First-principles data

According to GGA-PBEsol, monoclinic TaTiMo2 in C2/m has a density of states within about 0.2 eV of the Fermi level of 1.092 states/eV per atom, a mean Fermi velocity of 4.614 10⁵ m/s, a shear modulus (Hill average) of 67.37 GPa, a Young's modulus (Hill average) of 183.0 GPa, a Drude plasma energy (mean over directions) of 7.206 eV and a resistivity times mean free path, ρλ (mean over directions) of 5.438 10⁻¹⁶ Ω m².

At the WC level, tetragonal YV2Ga2 in I4/mmm (pressure: 10 GPa) shows a density of states within about 0.2 eV of the Fermi level of 0.947 states/eV per atom.

According to HSE06 hybrid DFT, tetragonal SrCuO2 has a density of states within about 0.2 eV of the Fermi level of 0.139 states/eV per atom.

According to GGA-PBEsol, cubic HfFe5 in F-43m has a density of states within about 0.2 eV of the Fermi level of 0.869 states/eV per atom, a spin polarisation near the Fermi level of -21.84 %, a shear modulus (Hill average) of 92.71 GPa, a Young's modulus (Hill average) of 239.1 GPa, an elastic constant C11 of 294.6 GPa and an elastic constant C12 of 136.4 GPa.

At the r2SCAN meta-GGA level, trigonal HfNbN2 in P-3m1 shows a density of states within about 0.2 eV of the Fermi level of 0.243 states/eV per atom.

According to GGA-PBEsol, C15 CaAl2 has a density of states within about 0.2 eV of the Fermi level of 0.475 states/eV per atom, a Drude plasma energy (mean over directions) of 5.876 eV and a resistivity times mean free path, ρλ (mean over directions) of 11.38 10⁻¹⁶ Ω m².

At the HSE06 hybrid DFT level, tetragonal HfAgGa2 in P4/mmm shows a density of states within about 0.2 eV of the Fermi level of 0.255 states/eV per atom and a mean Fermi velocity of 8.786 10⁵ m/s.

At the HISS level, hexagonal Y4C2SbP in P-6m2 (keeping the Sc4C2SbP lattice) shows a density of states within about 0.2 eV of the Fermi level of 0.226 states/eV per atom.

At the HSE06 hybrid DFT level, HfZr3C in Pm-3m (on the lattice of HfZr3O) shows a density of states within about 0.2 eV of the Fermi level of 0.772 states/eV per atom.

At the HSE06 hybrid DFT level, CrB-type MoB ((100) in-plane biaxial strain of +1.2%) shows a density of states within about 0.2 eV of the Fermi level of 0.346 states/eV per atom, a mean Fermi velocity of 7.405 10⁵ m/s, an energy relative to the unstrained cell of 6.088 meV/atom and a mean in-plane stress, positive in tension of 7.865 GPa.

At the r2SCAN+SOC level, tetragonal YZn2Ga2 in I4/mmm shows a density of states within about 0.2 eV of the Fermi level of 0.239 states/eV per atom.

According to GGA-PBEsol, tetragonal CaCdGe in P4/nmm has a density of states within about 0.2 eV of the Fermi level of 0.223 states/eV per atom, a shear modulus (Hill average) of 32.66 GPa, a Young's modulus (Hill average) of 81.53 GPa, an elastic constant C11 of 106.0 GPa, an elastic constant C12 of 21.62 GPa and an elastic constant C13 of 32.49 GPa.

At the HSE06 hybrid DFT level, orthorhombic MoNi3 in Pmmm (keeping the MoPt3 lattice) shows a density of states within about 0.2 eV of the Fermi level of 0.794 states/eV per atom and a mean Fermi velocity of 3.965 10⁵ m/s.

According to vdW-DF-cx, trigonal La2Zn3 in P-3m1 (keeping the Sr2Zn3 lattice) has a density of states within about 0.2 eV of the Fermi level of 1.079 states/eV per atom.

At the r2SCAN meta-GGA level, monoclinic W2Ru2CN in Pm shows a density of states within about 0.2 eV of the Fermi level of 0.459 states/eV per atom, a Drude plasma energy (mean over directions) of 3.025 eV and a resistivity times mean free path, ρλ (mean over directions) of 18.86 10⁻¹⁶ Ω m².

At the r2SCAN meta-GGA level, tetragonal CaMnCoP2 in I-4m2 shows a density of states within about 0.2 eV of the Fermi level of 0.381 states/eV per atom, a shear modulus (Hill average) of 76.83 GPa, a Young's modulus (Hill average) of 179.8 GPa, an elastic constant C11 of 288.2 GPa, an elastic constant C12 of 75.09 GPa and an elastic constant C13 of 51.31 GPa.

According to HSE06 hybrid DFT, trigonal Y3Te2Se in P-3m1 has a density of states within about 0.2 eV of the Fermi level of 0.562 states/eV per atom.

At the N12 level, PtAg5 in Cmmm shows a density of states within about 0.2 eV of the Fermi level of 0.262 states/eV per atom.

At the r2SCAN+rVV10 level, tetragonal YCoAl5 in P4/mmm (keeping the ScCoAl5 lattice) shows a density of states within about 0.2 eV of the Fermi level of 0.248 states/eV per atom.

At the HSE06 hybrid DFT level, orthorhombic NbSi in Cmcm (keeping the ZrSi lattice) shows a density of states within about 0.2 eV of the Fermi level of 0.467 states/eV per atom and a mean Fermi velocity of 6.006 10⁵ m/s.

According to r2SCAN+D3(BJ)-ATM, tetragonal Pt2AuZn3 in P4/mmm (pressure: 1.5 GPa) has a density of states within about 0.2 eV of the Fermi level of 0.246 states/eV per atom.

According to optB86b-vdW, SrCd3O4 in Pm-3m has a density of states within about 0.2 eV of the Fermi level of 0.159 states/eV per atom.

According to optB88-vdW, rhombohedral LaAgIn2 in R3m (keeping the SrAgIn2 lattice) has a density of states within about 0.2 eV of the Fermi level of 0.715 states/eV per atom and a mean Fermi velocity of 3.579 10⁵ m/s.

At the HSE06 hybrid DFT level, trigonal Co2AlSi2 in P-3m1 shows a density of states within about 0.2 eV of the Fermi level of 0.219 states/eV per atom.

At the r2SCAN+SOC level, rhombohedral ordered GaP0.5Sb0.5 in R3m (-2.4% uniaxial strain parallel to [0001]) shows a density of states within about 0.2 eV of the Fermi level of 0.018 states/eV per atom.

According to r2SCAN meta-GGA, monoclinic Ta2VFeCo2 in C2/m has a density of states within about 0.2 eV of the Fermi level of 1.110 states/eV per atom.

At the HSE06 hybrid DFT level, orthorhombic Nb5Pt in Cmmm shows a density of states within about 0.2 eV of the Fermi level of 0.617 states/eV per atom.

According to optB86b-vdW, hexagonal Sr5Mg in P-6m2 has a density of states within about 0.2 eV of the Fermi level of 1.351 states/eV per atom.

At the HSE06 hybrid DFT level, tetragonal MoPt3 in P4/mmm shows a density of states within about 0.2 eV of the Fermi level of 0.571 states/eV per atom and a mean Fermi velocity of 6.839 10⁵ m/s.

At the r2SCAN meta-GGA level, HfCu3S4 in I-42m shows a density of states within about 0.2 eV of the Fermi level of 1.070 states/eV per atom.

According to r2SCAN meta-GGA, tetragonal Ni2Cu2Al in I4/mmm ((001) in-plane biaxial strain of +1%) has a density of states within about 0.2 eV of the Fermi level of 0.433 states/eV per atom, an energy relative to the unstrained cell of 0.767 meV/atom and a mean in-plane stress, positive in tension of 1.051 GPa.

According to HSE06 hybrid DFT, MnCo2Pb3 in Cmmm has a density of states within about 0.2 eV of the Fermi level of 0.280 states/eV per atom, a spin polarisation near the Fermi level of 18.42 % and a largest spin moment on one atom of 4.236 μB.